Calculated properties

When klockmannite CuSe (+1.5% biaxial strain in the (0001) plane) is calculated with MACE-MPA-0 (machine-learned potential), the energy relative to the unstrained cell is 4.427 meV/atom and the mean in-plane stress, positive in tension is 2.239 GPa.
We ran SevenNet-l3i5 (machine-learned potential) on Ba4SbNbS8 [C2/m] (+2.4% uniaxial strain along [010]) and found that its energy relative to the unstrained cell is 2.503 meV/atom and its uniaxial stress, positive in tension is 1.109 GPa.
When a sheet of SnSSe (+1.5% uniaxial strain in its plane, at right angles to a shortest lattice vector, other dimensions held) is calculated with PBE, the energy relative to the unstrained cell is 1.587 meV/atom and the uniaxial stress, positive in tension is 0.918 N/m.
When rhombohedral NaLiNb₂O₆ [R3, rhombohedral] (+1.5% biaxial strain in the (11-20) plane, other dimensions held) is calculated with PBEsol, the energy relative to the unstrained cell is 3.499 meV/atom and the mean in-plane stress, positive in tension is 3.529 GPa.
We ran PET-MAD-S 1.6 (machine-learned potential) on monoclinic Mg₅HgSTe₂Se₃ [Cm, monoclinic] (-1.2% biaxial strain in the (100) plane) and found that its energy relative to the unstrained cell is 1.527 meV/atom and its mean in-plane stress, positive in tension is -0.727 GPa.
When LaAl2B [P6222] (+1% uniaxial strain along [11-20]) is calculated with PET-OMAD-S (machine-learned potential), the energy relative to the unstrained cell is 0.774 meV/atom and the uniaxial stress, positive in tension is 1.305 GPa.
We ran rev-vdW-DF2 on BiSbSeTe2 [C2/m] (-0.8% biaxial strain in the (100) plane) and found that its energy relative to the unstrained cell is 0.989 meV/atom and its mean in-plane stress, positive in tension is -0.569 GPa.
When GeSiO4 [P63] (-3% biaxial strain in the (0001) plane, other dimensions held) is calculated with CHGNet 0.3.0+D3(BJ) (machine-learned potential), the energy relative to the unstrained cell is 8.103 meV/atom and the mean in-plane stress, positive in tension is -2.975 GPa.
We ran PET-OMAD-S (machine-learned potential) on cubic Al₃GaSb₄ [P4̄3m, cubic] (-1% biaxial strain in the (001) plane) and found that its energy relative to the unstrained cell is 1.348 meV/atom and its mean in-plane stress, positive in tension is -0.770 GPa.
When monoclinic GaAl₂InO₆ [Cm, monoclinic] (+2% biaxial strain in the (001) plane, other dimensions held) is calculated with PBE, the energy relative to the unstrained cell is 7.071 meV/atom and the mean in-plane stress, positive in tension is 5.637 GPa.
When orthorhombic Co₆GeSi₅ [Pmm2, orthorhombic] (-2.25% uniaxial strain along [001], other dimensions held) is calculated with CHGNet 0.3.0 (machine-learned potential) (remark: doubtful: it relaxed to a cell whose proportions differ from the given one's by over 8%), the energy relative to the unstrained cell is 1.346 meV/atom and the uniaxial stress, positive in tension is -1.944 GPa.
We ran LDA on KScO2 [R-3m] (-3% uniaxial strain along [1-100]) and found that its energy relative to the unstrained cell is 8.229 meV/atom and its uniaxial stress, positive in tension is -6.767 GPa.
When Li2TaNbO6 [R-3] (+2.4% biaxial strain in the (0001) plane, other dimensions held) is calculated with MACE-MPA-0 (machine-learned potential), the energy relative to the unstrained cell is 11.92 meV/atom and the mean in-plane stress, positive in tension is 6.780 GPa.
When a 2D sheet of HfSSe (+1.6% biaxial strain in its plane) is calculated with MACE-MPA-0 (machine-learned potential), the energy relative to the unstrained cell is 5.020 meV/atom and the mean in-plane stress, positive in tension is 1.215 N/m.
We ran MACE-MPA-0 (machine-learned potential) on orthorhombic TiSnS₄ [Imma, orthorhombic] (+1.8% shear strain between [010] and [001]) and found that its energy relative to the unstrained cell is 0.615 meV/atom and its shear stress is 0.494 GPa.
When cubic Cu₇Ni [Fm3̄m, cubic] (-2.4% biaxial strain in the (001) plane) is calculated with PET-OMat-S (machine-learned potential), the energy relative to the unstrained cell is 6.936 meV/atom and the mean in-plane stress, positive in tension is -4.207 GPa.
We ran r²SCAN on NaCdSb [Pnma] (-1.2% biaxial strain in the (100) plane) and found that its energy relative to the unstrained cell is 2.246 meV/atom and its mean in-plane stress, positive in tension is -1.132 GPa.
We ran PET-OMat-S (machine-learned potential) on hexagonal VNbN₂ [P6̄m2, hexagonal] (+2% biaxial strain in the (11-20) plane) and found that its energy relative to the unstrained cell is 13.72 meV/atom and its mean in-plane stress, positive in tension is 10.81 GPa.
When tetragonal TlAlF₄ [P4/mmm, tetragonal] (-1.5% uniaxial strain along [001]) is calculated with RPBE, the energy relative to the unstrained cell is 0.752 meV/atom and the uniaxial stress, positive in tension is -1.057 GPa.
When GaAl3N4 [P3m1] (+1.6% uniaxial strain along [0001], other dimensions held) is calculated with PET-OMAD-S+D3(BJ) (machine-learned potential), the energy relative to the unstrained cell is 3.052 meV/atom and the uniaxial stress, positive in tension is 5.822 GPa.
We ran PBE on 4H hexagonal Ag (+2.25% shear strain between [1-100] and [0001]) (remark: doubtful) and found that its energy relative to the unstrained cell is 0.549 meV/atom.
When orthorhombic Mg₂Zn₃O₅ [Imm2, orthorhombic] (-3% biaxial strain in the (010) plane) is calculated with rigid-ion Morse (force field), the energy relative to the unstrained cell is 12.84 meV/atom and the mean in-plane stress, positive in tension is -5.552 GPa.
When tetragonal CdZnC₄N₄S₄ [I4̄, tetragonal] (-1.2% biaxial strain in the (001) plane) is calculated with PBEsol, the energy relative to the unstrained cell is 0.327 meV/atom and the mean in-plane stress, positive in tension is -0.206 GPa.
We ran PBE on antifluorite Li₂Te (+2.25% uniaxial strain along [001], other dimensions held) and found that its energy relative to the unstrained cell is 1.503 meV/atom and its uniaxial stress, positive in tension is 1.026 GPa.
When rhombohedral CdZnTeSe [R3m, rhombohedral] (+1.2% shear strain between [1-100] and [0001]) is calculated with PET-OMAD-S+D3(BJ) (machine-learned potential), the energy relative to the unstrained cell is 0.179 meV/atom and the shear stress is 0.177 GPa.
We ran PBEsol on monoclinic Pb₃Zr₂TiO₉ [Pm, monoclinic] (-1% biaxial strain in the (001) plane) and found that its energy relative to the unstrained cell is 1.187 meV/atom and its mean in-plane stress, positive in tension is -1.246 GPa.
We ran SevenNet-l3i5+D3(BJ) (machine-learned potential) on Cu10Hg2Sb4S13 [I-42m] (-2% biaxial strain in the (001) plane) and found that its energy relative to the unstrained cell is 2.823 meV/atom and its mean in-plane stress, positive in tension is -1.175 GPa.
We ran Stillinger-Weber (force field) on monoclinic HgZn₇Se₄S₄ [Pm, monoclinic] (+2% biaxial strain in the (001) plane) and found that its energy relative to the unstrained cell is 7.617 meV/atom and its mean in-plane stress, positive in tension is 2.729 GPa.
When hexagonal WS₂ [P6₃/mmc, hexagonal] (+1.2% biaxial strain in the (0001) plane) is calculated with PET-OMat-S+D3(BJ) (machine-learned potential), the energy relative to the unstrained cell is 4.223 meV/atom and the mean in-plane stress, positive in tension is 3.145 GPa.
When rhombohedral Pb₂SeTe [R3̄m, rhombohedral] (+2% biaxial strain in the (0001) plane) is calculated with GFN1-xTB (tight binding), the energy relative to the unstrained cell is 5.597 meV/atom and the mean in-plane stress, positive in tension is 1.631 GPa.
When tetragonal RuFe₂Pd [P4/mmm, tetragonal] (-2.4% uniaxial strain along [100]) is calculated with MACE-MPA-0 (machine-learned potential), the energy relative to the unstrained cell is -0.139 meV/atom and the uniaxial stress, positive in tension is 1.642 GPa.
When trigonal AlBN₂ [P3m1, trigonal] (-2% biaxial strain in the (0001) plane) is calculated with PET-MAD-S 1.6 (machine-learned potential), the energy relative to the unstrained cell is 12.76 meV/atom and the mean in-plane stress, positive in tension is -12.98 GPa.